Simulation summary

amorphous carbon-doped silicon oxide (SiCOH) with a methyl/Si molar ratio of one third (represented by Si30C10O55H30), one Xe atom, TS geometry at one supercell's bottleneck, centred 0.87 Å from the nearest atom of the empty host, with a closest Xe–H contact of 2.77 Å by r2SCAN+rVV10 (remark: the glass is a bond-switching model) => Bader charge on Xe 0.04 e, maximum host-atom displacement 2.24 angstrom, E_strain (glass) 0.84 eV
Si-I, (H_i–Au_Si) defect complex, overall spin moment 1 μB when the defect charge is +1, 2 μB when it is 0 by HISS (remark: the spin is unsure; such values missed their lab check) => full width at half maximum of the emission band at 0 K for electron capture at charge +1 0.12 eV, photoluminescence linewidth at 0 K for recombination of a valence-band hole with the defect in charge state 0 0.11 eV
α-quartz SiO2 (P3221), N on O's site next to P on Si's site, charge -1, spin 1/2, about C1 symmetry, nucleus: P with 1 N at 1.56 Å and 3 O at 1.65 to 1.79 Å, part of the defect and with the most spin by PBEsol on HSE06 geometries (remark: this charge is never the stable one) => integrated spin magnetization in the atom's Voronoi volume 0.451 electrons
bare Mo(110), reaction Mo-[C3H7Si]* + MoO2Cl2 → Mo-MoOCl2(O[C3H7Si])* at a full inhibitor layer of trichloro(propyl)silane (bound by Si(nPr)Cl3 → SiC3H7* + 3 Cl*; 2.0 per nm²), 1.54 nm² cell, gas at 10 Pa by transition-state theory on rev-vdW-DF2//r2SCAN+rVV10 (remark: not checked against measurements; from a constrained structure, not a true saddle; the product can fall back, so it assumes a further step that takes 1 s; the top may be a constrained point on the way into the layer; with estimated vibrations) => base-10 logarithm of the per-site net rate in s⁻¹ at 250 °C, assuming no competing reactions -2.3, base-10 logarithm of the per-site net rate in s⁻¹ at 400 °C, assuming no competing reactions -5.0, base-10 logarithm of the per-site net rate in s⁻¹ at 550 °C, assuming no competing reactions -6.6
atomic I adlayer on the Si/Ti-terminated C54-TiSi2(131) surface (a < b < c), 1.11 nm² surface supercell by rev-vdW-DF2 (remark: not checked against measurements) => E_f per adsorbate at 6.3 nm⁻² (average, referenced to I2(g)) -1.72 eV, E_f per adsorbate at 7.2 nm⁻² (average, referenced to I2(g)) -1.53 eV, E_f per adsorbate at 8.1 nm⁻² (average, referenced to I2(g)) -1.37 eV
amorphous mixed oxide of indium, gallium and zinc in the atomic proportions 1:4:1, O atom (neighbours Ga at 1.87 Å (which has 4 O), Zn at 2.01 Å (4 O), Ga at 2.26 Å (5 O), In at 2.36 Å (5 O); H at 2.28 Å; 2.28 Å from the defect) at interstitial H (charge 0; as H on metal; nearest metals Zn at 1.7 Å, Zn at 1.8 Å, Ga at 2.9 Å, Ga at 3.0 Å and In at 3.1 Å) by r2SCAN (remark: a learned potential made the glass; the structure isn't a minimum in HSE06; this form is never the stable one in HSE06) => A_iso(¹⁷O) -51.0 MHz, principal ¹⁷O HFCC (smallest in magnitude) -25.0 MHz, ¹⁷O hyperfine tensor eigenvalue of second-largest magnitude -25.0 MHz, principal ¹⁷O hyperfine coupling constant of largest magnitude -102 MHz
AlCpI2 adsorbed on Al-terminated θ-CuAl2(001) by detailed balance with unit sticking on rev-vdW-DF2 (remark: this method missed its lab check on binding energies; an adsorbate has partly split) => log10 k_des(200 °C) in s⁻¹ -5.0, log10 k_des(300 °C) in s⁻¹ -1.3, log10 k_des(400 °C) in s⁻¹ 1.4
clean (111) facet of Cu, reaction HfCp(NMe2)3 → Hf(C5H5)(NMe2)2* + NMe2* (HfCp(NMe2)3 = (cyclopentadienyl)tris(dimethylamido)hafnium) at a full inhibitor layer of butyl(dimethylamino)dimethylsilane (bound by SiMe2(nBu)(NMe2) → SiC8H20N* + ½ H2; 1.3 per nm²), 1.48 nm² surface unit cell by r2SCAN+rVV10 (remark: the inhibitors move aside, over an unknown barrier) => Hf–N distance of the forming or breaking bond in the activated complex 3.01 angstrom, Hf–Cu distance of the forming or breaking bond in the activated complex 3.12 angstrom, N–Cu distance of the forming or breaking bond in the activated complex 2.36 angstrom